Simulation summary

| Compound | Symmetry | Case | Method | Lattice constant a [Å] | Lattice constant c [Å] | Density [g/cm³] | Mean distance to the nearest neighbour [Å] | Shortest distance from Zr to its first shell of neighbours [Å] | Longest distance from Zr to its first shell of neighbours [Å] |
|---|---|---|---|---|---|---|---|---|---|
| MoTi$_2$ZrN$_4$ | R3m | -1.5% biaxial strain in the (0001) plane | r²SCAN | 3.029 | 30.61 | 6.943 | 2.139 | 2.233 | 2.240 |